Computed values

Crystal, Symmetry, Case, Theory, Remark, Result
the reaction SiN* → N* + Si* on Ir(211), -, -, optB88-vdW//rev-vdW-DF2, the same calculation in rev-vdW-DF2 missed its lab check, barrier height from the adsorbed reactant to the transition state 0.76 eV
a-InZnO (In:Zn = 1:1), -, "O atom (bonded to 1 In and 2 Zn; 2.63 Å from the defect) at an O vacancy holding one H (charge -1; as H on metal; the missing O was bonded to 2 In and 1 Zn; nearest metals In at 1.6 Å, In at 1.8 Å, Zn at 2.3 Å, In at 3.2 Å and In at 3.3 Å)", LAK on r2SCAN geometries, "such values missed their lab check; a learned potential made the glass; the structure isn't a minimum in HSE06; it may ionize in a larger cell; metals trap two of the electrons, and in HSE06 such forms are almost never as stable as charge +1", C_Q(¹⁷O) 3.43 MHz
tungsten (W), "Im-3m, cubic", "Zr solute–vacancy exchange jump into a neighboring W site, 2.74 Å hop along (0.5, 0.5, 0.5) in fractional coordinates", DFT (r2SCAN), not checked against measurements, activation barrier for the jump 1.08 eV
NiAl(110)-supported Ag_2 cluster (bare support), -, "minimum-energy configuration found, non-reacted with the surface", r2SCAN+rVV10, this method missed its lab check, "energy per atom to break the cluster up completely into isolated adatoms on the surface 0.04 eV; single-atom removal energy, referenced to an isolated adatom on the surface 0.09 eV; energy per metal atom referenced to the bulk phase of the metal 0.28 eV; Eb = (E_slab + n E_atom − E_cluster/slab)/n 2.89 eV"